| Crystal | Space group | System | Functional | Result |
|---|---|---|---|---|
| Cd$_{2}$TiNbO$_{6}$ (cadmium titanium niobium oxide) | R-3, no. 148 | gap: HSE06, wavelength: 589, thickness: 500 | an independent-particle absorption spectrum (r²SCAN, shifted to HSE06's gap) | computed blueshift of the optical absorption onset from the electronic band gap 0.05 eV; index of refraction n for 589 nm light 2.32; Δn(589 nm) 0.070 |
| Cu-Cd compound CuCd | Pm-3m, no. 221 | - | r²SCAN+rVV10 | Drude plasma frequency for E ∥ a 9.50 eV; plasma energy along the b direction 9.50 eV; ħω_p,c 9.50 eV; largest principal value of the plasma frequency tensor 9.50 eV |
| Sr2LaY2Se4I2 | P3m1 | - | r²SCAN+rVV10 | atomic volume 30.3 Å³/atom |
| V4NiB4 | Immm | (121) surface | r2SCAN | work function φ 4.59 eV |
| Mo$_{5}$GeB$_{2}$ | I4/mcm, no. 140 | (213) surface plane | r2SCAN | surface energy 2.66 J/m2 |
| Be$_{3}$FeO$_{4}$ (beryllium iron oxide) | P-43m, no. 215 | - | r²SCAN+U | elastic shear modulus 74 GPa; Young's modulus 197 GPa |
| Zr$_{2}$As$_{3}$Se | P4mm, no. 99 | spin-orbit: if heavy | r2SCAN | line resistivity at 8 nm linewidth and 300 K (square cross-section, r2SCAN with any spin-orbit coupling correction) 35.1 uOhm cm |
| Y$_{2}$InTe$_{4}$ (yttrium indium telluride) | R-3m, no. 166 | - | vdW-DF3-opt2 | computed VBM–CBM gap 0.00 eV |